Calculated properties

Ti-Nb-Ga compound TiNb3Ga4 (#25), (001) biaxial strain, ε∥ = +3%, ε⊥ = 0 / r2SCAN / DOS near EF (about ±0.2 eV) 0.441 states/eV per atom / strain energy per atom 31.23 meV per atom / mean in-plane normal stress in the tension-positive convention 9.429 GPa